Simulation summary

| Crystal | Symmetry | Method | Formation energy [eV/atom] |
|---|---|---|---|
| tetragonal Rb3CrS4 | P-421c, No. 114 | DFT-r2SCAN | -1.12 |
| orthorhombic (CNCl)3(CO2) | Pmm2, No. 25 | r2SCAN+D4 | -0.10 |
| tetragonal Ba2VSi2O7Br | P4bm, No. 100 | DFT-HSE06 | -2.92 |
| tetragonal NaZnBi | P4/nmm, No. 129 | DFT-PBE | -0.21 |